Calculated properties

| Crystal | Space group | Theory | Remark | Highest zone-center phonon frequency [cm⁻¹] |
|---|---|---|---|---|
| Ca2SnO4 | Imma | r²SCAN | without LO-TO splitting | 610 |
| BaCu2F2S2Sr | P4mm, tetragonal | r²SCAN | without LO-TO splitting | 310 |